DFT results

formula; space group; case; method; remark; result
AuMg₃; P6₃/mmc, #194; -; PBE+D3(BJ); doubtful; average DOS within approximately ±0.2 eV of the Fermi level 0.298 states/eV per atom
Mg₄VN₄; P4̄3m, #215; under biaxial strain of +2.4% in the (001) plane; GGA-PBEsol; -; "average DOS within approximately ±0.2 eV of the Fermi level 0.330 states/eV per atom; spin polarisation near the Fermi level 99.76 %; largest local magnetic moment (spin contribution) 1.001 μB; strain energy 11.39 meV per atom; average in-plane stress (tensile positive) 6.219 GPa"
TaRuN₂; P3m1, #156; -; GGA-PBE; -; "average DOS within approximately ±0.2 eV of the Fermi level 0.382 states/eV per atom; average vF 5.407 10⁵ m/s"
Nb₅C₂N₃; R3̄m, #166; -; GGA-PBEsol; -; average DOS within approximately ±0.2 eV of the Fermi level 0.444 states/eV per atom
GeAl2Te4; R-3m; -; r2SCAN+D3(BJ); -; average DOS within approximately ±0.2 eV of the Fermi level 0.408 states/eV per atom
Cr; Im-3m; -; LDA; -; "average DOS within approximately ±0.2 eV of the Fermi level 0.689 states/eV per atom; average vF 5.592 10⁵ m/s; free-carrier plasma energy averaged over all directions 7.740 eV; ρ0λ averaged over transport directions 5.335 10⁻¹⁶ Ω m²"
PtInGa; F4̄3m, #216; -; GGA-PBEsol; -; "average DOS within approximately ±0.2 eV of the Fermi level 0.386 states/eV per atom; average vF 10.73 10⁵ m/s; GH 23.39 GPa; VRH Young's modulus 65.72 GPa; elastic modulus C11 144.1 GPa; elastic modulus C12 100.8 GPa"
TaPtTe₄; P2/m, #10; -; LDA; -; average DOS within approximately ±0.2 eV of the Fermi level 0.609 states/eV per atom
MgAl2CGe; P3m1; at 4.5 GPa; GGA-PBEsol; -; average DOS within approximately ±0.2 eV of the Fermi level 0.196 states/eV per atom
TiMo₃N₂; Imm2, #44; +2.25% [010]/[100] shear strain; GGA-PBE; -; average DOS within approximately ±0.2 eV of the Fermi level 0.386 states/eV per atom
ZrTiSi₂; Cmmm, #65; keeping the NbTiSi₂ lattice; BLYP; -; average DOS within approximately ±0.2 eV of the Fermi level 0.625 states/eV per atom
LaScIr₄; F4̄3m, #216; -; GGA-PBE; -; average DOS within approximately ±0.2 eV of the Fermi level 0.597 states/eV per atom
B2 TiRu; Pm3̄m, #221; at p = 4.5 GPa; GGA-PBE; -; "average DOS within approximately ±0.2 eV of the Fermi level 0.271 states/eV per atom; average vF 6.506 10⁵ m/s; free-carrier plasma energy averaged over all directions 4.861 eV; ρ0λ averaged over transport directions 14.93 10⁻¹⁶ Ω m²"
SiIn; P63mc; -; PW91; -; "average DOS within approximately ±0.2 eV of the Fermi level 0.516 states/eV per atom; average vF 7.277 10⁵ m/s"
CoNi₂Si₆; Immm, #71; -; PBEsol+SOC; -; average DOS within approximately ±0.2 eV of the Fermi level 0.149 states/eV per atom
MgCu2-type ZrFe₂; -; -; GGA-PBEsol; doubtful; average DOS within approximately ±0.2 eV of the Fermi level 0.775 states/eV per atom